{"compound": "K3Ac(PO4)2", "space_group": "P21/m", "method": "DFT (r2SCAN)", "nearest neighbours (P–O) [Å]": 1.52, "nearest neighbours (Ac–O) [Å]": 2.48, "nearest neighbours (K–O) [Å]": 2.68}
{"compound": "Ir5 Ni2 Y2", "space_group": "R3̄m, rhombohedral", "method": "DFT (r2SCAN)", "nearest neighbours (Ni–Ir) [Å]": 2.50, "nearest neighbours (Ir–Ir) [Å]": 2.60, "nearest neighbours (Y–Ir) [Å]": 3.01, "nearest neighbours (Y–Ni) [Å]": 3.03}
{"compound": "Ba1 Cl6 Cs1 La1", "space_group": "P3̄1c, trigonal", "method": "r2SCAN+rVV10", "nearest neighbours (La–Cl) [Å]": 2.79, "nearest neighbours (Ba–Cl) [Å]": 3.06, "nearest neighbours (Cs–Cl) [Å]": 3.43}
{"compound": "As4 Ga2 Sr3", "space_group": "C2/m, monoclinic", "method": "r2SCAN+rVV10", "nearest neighbours (Ga–As) [Å]": 2.39, "nearest neighbours (Sr–As) [Å]": 3.04}
{"compound": "I6 In1 Sc1 Sn1", "space_group": "P312, trigonal", "method": "r2SCAN+rVV10", "nearest neighbours (Sc–I) [Å]": 2.90, "nearest neighbours (Sn–I) [Å]": 3.14, "nearest neighbours (In–I) [Å]": 3.38}
{"compound": "S1 Se1", "space_group": "P2₁2₁2₁, orthorhombic", "method": "r2SCAN+rVV10", "nearest neighbours (Se–S) [Å]": 2.17}
{"compound": "SrAl2Si2", "space_group": "P63/mmc", "method": "DFT (r2SCAN)", "nearest neighbours (Al–Si) [Å]": 2.52, "nearest neighbours (Sr–Si) [Å]": 3.19}
{"compound": "Au1 La6 Ni2", "space_group": "Immm, orthorhombic", "method": "DFT (r2SCAN)", "nearest neighbours (Ni–Ni) [Å]": 2.66, "nearest neighbours (La–Ni) [Å]": 2.73, "nearest neighbours (La–Au) [Å]": 3.05}
{"compound": "Mn1 Mo1 Ti2", "space_group": "P4/mmm, tetragonal", "method": "DFT (r2SCAN)", "nearest neighbours (Ti–Mo) [Å]": 2.70, "nearest neighbours (Ti–Mn) [Å]": 2.76}
{"compound": "Ru1 Zr5", "space_group": "C2/m, monoclinic", "method": "DFT (r2SCAN)", "nearest neighbours (Zr–Ru) [Å]": 2.73, "nearest neighbours (Zr–Zr) [Å]": 3.06}
{"compound": "Ag4 Al3", "space_group": "C2/m, monoclinic", "method": "DFT (r2SCAN)", "nearest neighbours (Ag–Al) [Å]": 2.75}
{"compound": "F5 Np1 Tl1", "space_group": "Immm, orthorhombic", "method": "DFT (r2SCAN)", "nearest neighbours (Np–F) [Å]": 2.11, "nearest neighbours (Tl–F) [Å]": 2.71}
{"compound": "Au4 Ge1 In3", "space_group": "Pmm2, orthorhombic", "method": "DFT (r2SCAN)", "nearest neighbours (Au–Ge) [Å]": 2.68, "nearest neighbours (Au–In) [Å]": 2.73}
{"compound": "At1 Ba1 Ni1 O6", "space_group": "C2, monoclinic", "method": "r2SCAN+U", "nearest neighbours (Ni–O) [Å]": 1.87, "nearest neighbours (At–O) [Å]": 1.97, "nearest neighbours (Ba–O) [Å]": 2.68}
{"compound": "Ag1 Br1 Cl2 Rb1", "space_group": "P4/mmm, tetragonal", "method": "r2SCAN+rVV10", "nearest neighbours (Ag–Cl) [Å]": 2.54, "nearest neighbours (Ag–Br) [Å]": 2.64, "nearest neighbours (Rb–Br) [Å]": 3.59}
{"compound": "At2 Cl3 Rb6", "space_group": "C2/m, monoclinic", "method": "r2SCAN+rVV10", "nearest neighbours (Rb–Cl) [Å]": 3.30, "nearest neighbours (Rb–At) [Å]": 3.66}